{"compound": "MgTiZn", "space_group": "#129", "method": "r2SCAN meta-GGA", "formation enthalpy [eV/atom]": -0.12}
{"compound": "HfNb2VC4", "space_group": "I4/mmm", "method": "r2SCAN+SOC", "remark": "doubtful: it includes the strain energy of another functional's geometry", "formation enthalpy [eV/atom]": -0.71}
{"compound": "Ti3Mo", "space_group": "#225", "method": "DFT (PBEsol)", "formation enthalpy [eV/atom]": 0.00}
{"compound": "MnAu6CdAg", "space_group": "#8", "method": "HSE06 hybrid DFT", "formation enthalpy [eV/atom]": -0.20}
{"compound": "LaZr2Sn", "space_group": "#63", "method": "DFT (PBEsol)", "formation enthalpy [eV/atom]": -0.46}
{"compound": "BaCa2Ti3F18", "space_group": "#71", "method": "r2SCAN meta-GGA", "formation enthalpy [eV/atom]": -3.90}
{"compound": "Cr4SnS8", "space_group": "#216", "method": "TM", "remark": "doubtful: it includes the strain energy of another functional's geometry", "formation enthalpy [eV/atom]": -0.51}
{"compound": "AlGa4NP4", "space_group": "#1", "method": "r2SCAN meta-GGA", "formation enthalpy [eV/atom]": -0.55}
{"compound": "Pb2Zr3O8", "space_group": "#12", "method": "MACE-MPA-0 (machine-learned potential)", "formation enthalpy [eV/atom]": -2.78}
{"compound": "ordered Mg0.4Hg0.6Te0.5S0.3Se0.2", "space_group": "#5", "method": "MS0", "remark": "doubtful: it includes the strain energy of another functional's geometry", "formation enthalpy [eV/atom]": -0.60}
{"compound": "Ba3SrPBr5", "space_group": "#44", "method": "MACE-MPA-0+D3(BJ) (machine-learned potential)", "formation enthalpy [eV/atom]": -2.17}
{"compound": "Mg2HgTe3", "space_group": "Cc", "method": "DFT (PBEsol)", "formation enthalpy [eV/atom]": -0.58}